First-principles data

One He atom in amorphous Sc2O3 (at one cell's bottleneck, in a ring of 4 Sc and 4 O atoms, centred 1.5 Å from the nearest atom of the undisturbed glass, closest contact He to O 2.04 Å, at the transition state) was studied in r2SCAN+rVV10 (remark: a learned potential made the glass), where its Bader charge of He equals -0.05 e, its largest displacement of an atom of the glass equals 0.58 Å and its strain energy of the glass equals 0.37 eV.
Within r2SCAN, the bound vacancy–helium pair in Pd (palladium) (Fm-3m) (He adjacent to 12 Pd) (remark: run without spin, though r2SCAN would give the crystal moments) is found to have a Bader charge of He of -0.07 e and a Bader volume of He of 5.8 Å³.
One He atom in amorphous As2Se3 (at one cell's lowest site, centred 2.81 Å from the nearest atom of the undisturbed glass, closest contact He to Se 3.12 Å, at rest) was studied in r2SCAN+rVV10 (remark: a learned potential made the glass), where its Bader charge of He equals -0.03 e, its largest displacement of an atom of the glass equals 0.42 Å and its strain energy of the glass equals 0.02 eV.
Within r2SCAN+rVV10, one He atom in amorphous WO3 (at one cell's lowest site, centred 3.6 Å from the nearest atom of the undisturbed glass, closest contact He to O 3.58 Å, at rest) (remark: a learned potential made the glass; bonds of the glass change; its cells are open ones, with large voids; counted from a lower form of the glass) is found to have a Bader charge of He of 0.00 e, a largest displacement of an atom of the glass of 0.47 Å and a strain energy of the glass of 0.00 eV.
Interstitial He (He_i) in Mo3Si (trimolybdenum silicide) (Pm-3n) (He at its preferred site, with 3 Mo and 2 Si in its coordination shell) was studied in r2SCAN, where its Bader charge of He equals -0.16 e and its Bader volume of He equals 3.4 Å³.
He diffusing interstitially in Pt (platinum) (Fm-3m) (at the top of the highest barrier on the 3D diffusion pathway, 4 Pt neighboring He) was studied in r2SCAN (remark: run without spin, though r2SCAN would give the crystal moments), where its Bader charge of He equals -0.07 e and its Bader volume of He equals 3.3 Å³.